Simulation summary

compound & system & theory & remark & result \\
\hline
gas-phase abstraction from MoO$_{2}$F$_{2}$ by SiCl$_{3}$ to form MoO$_{2}$F and SiCl$_{3}$F & - & ωB97X-D3(BJ) & - & activation entropy at 298 K and 1 bar (from separated reactants, doublet path) -175.0 J/(mol K); zero-point contribution to the activation enthalpy (from separated reactants, doublet path) 1.9 kJ/mol \\
α-quartz O$_{2}$Si & nearest-neighbor $\mathrm{Ge_{Si}}$–$\mathrm{C_{O}}$ pair, lowest formation energy configuration for each q & r²SCAN & the supercell may bias an open shell's anisotropy; not checked against measurements & slope of the formation energy with tensile biaxial strain in the (001) plane (charge -1, Fermi level at the valence band top) -60 meV/%; slope of the formation energy with tensile strain under uniaxial stress along [100] (charge -1, Fermi level at the valence band top, minimum over orientations) -49 meV/%; slope of the formation energy with tensile strain under uniaxial stress along [100] (charge -1, Fermi level at the valence band top, maximum over orientations) -13 meV/% \\
AlN & $\mathrm{O_{i}}$, spin state with total moment 0 μB for defect charge 0 and 1 μB for defect charge -1 & HISS & one charge is never the lowest (negative U); this method missed its lab check & transition level above valence band (0/-1) 4.53 eV; transition level below conduction band (0/-1) 2.09 eV \\
Si & nearest-neighbor $\mathrm{Zn_{Si}}$–$\mathrm{Zn_{Si}}$ pair, lowest formation energy configuration for each q & HSE06 & the spin is unsure & relaxation volume (charge 0) 6.9 Å³; slope of the formation energy with tensile biaxial strain in the (001) plane (charge 0) -53 meV/%; slope of the formation energy with tensile strain under uniaxial stress along [110] (charge 0, minimum over orientations) -59 meV/%; slope of the formation energy with tensile strain under uniaxial stress along [110] (charge 0, maximum over orientations) 10 meV/% \\
amorphous InGaZnO_x (In/Ga/Zn molar ratio 10/1/1) & In atom (bonded to 6 O; to 5 O without the defect; 3.48 Å from the defect) at an O vacancy with one H 2.3 Å away (charge -1; as H on metal; the missing O was bonded to 3 In; the metals nearest to the vacant site are In at 1.5 Å, In at 1.9 Å, In at 2.3 Å, In at 3.1 Å and In at 3.5 Å) & HSE06 on r2SCAN geometries & such values missed their lab check, which had only other elements; a learned potential made the glass; it may ionize in a larger cell; metals trap two of the electrons, and in HSE06 such forms are almost never as stable as charge +1 & quadrupole coupling C_Q of ¹¹⁵In 308 MHz \\
indium zinc oxide (amorphous, 1 In per 2 Zn) & Zn atom (neighbours O at 2.02, 2.06, 2.08 and 2.31 Å; H at 1.65 Å; nearest metal Zn at 3.02 Å; 1.65 Å from the defect) at interstitial H (charge -1; as H on metal; nearest metals Zn at 1.7 Å, Zn at 1.8 Å, In at 2.9 Å, Zn at 3.0 Å and Zn at 3.2 Å) & r²SCAN & such values missed their lab check; a learned potential made the glass; usually not the lowest form at this charge & quadrupole coupling C_Q of ⁶⁷Zn -10.3 MHz; field-gradient asymmetry η 0.81 \\
gaseous Ni(Me-amd)I & Me-amd: N,N'-dimethylacetamidinate & ωB97X-D3(BJ) & - & dipole moment 6.88 D \\
AlH3(N(CH3)3) adsorbed on Al/Rh-terminated RhAl(110) precovered with 15.8 Rh per nm² & 1.01 nm² cell & rev-vdW-DF2 & an adsorbed state may be short-lived; it may split as it lands & net Bader charge on the adsorbate 1.03 e; work function change on adsorption -2.40 eV; highest harmonic wavenumber of the adsorbate 3045 cm-1 \\